According to PBE0-D3(BJ)//ωB97X-D3(BJ), the gas-phase dissociation Al(C5Me5)Me2 → Al(C5Me5)Me + CH3 (remark: not checked against measurements) has a bond dissociation energy at 0 K of 3.14 eV. At the B2GP-PLYP-D3(BJ)//ωB97X-D3(BJ) level, the gas-phase dissociation Se(iPr)2 → Se(iPr) + iPr (remark: not checked against measurements) shows a bond dissociation energy at 0 K of 2.50 eV. At the r2SCAN-D4//ωB97X-D3(BJ) level, the gas-phase dissociation BF3(thf) → BF2(thf) + F (thf: tetrahydrofuran) (remark: not checked against measurements) shows a bond dissociation energy at 0 K of 7.25 eV. At the r2SCAN-D4//ωB97X-D3(BJ) level, the gas-phase dissociation Fe(CO)3(NH3) → Fe(CO)2(NH3) + CO (remark: not checked against measurements) shows a bond dissociation energy at 0 K of 1.83 eV. According to r2SCAN-D4//ωB97X-D3(BJ), SnCl(OH)$_{2}$(g) dissociating to SnCl(OH)(g) and OH(g) (remark: not checked against measurements) has a bond dissociation energy at 0 K of 1.88 eV. According to B2GP-PLYP-D3(BJ)//ωB97X-D3(BJ), the splitting of a free WOCl$_{3}$ molecule into neutral WOCl$_{2}$ and Cl fragments (remark: not checked against measurements; a ground state's spin is unsure) has a bond dissociation energy at 0 K of 3.88 eV. According to ωB97M-V//ωB97X-D3(BJ), the gas-phase dissociation C2H3F → C2H3 + F (parent molecule: fluoroethylene) (remark: not checked against measurements) has a bond dissociation energy at 0 K of 5.36 eV. At the B2GP-PLYP-D3(BJ)//ωB97X-D3(BJ) level, the splitting of a free OsOCl$_{4}$ molecule into neutral OsCl$_{4}$ and O fragments (remark: not checked against measurements; a ground state's spin is unsure) shows a bond dissociation energy at 0 K of 5.16 eV.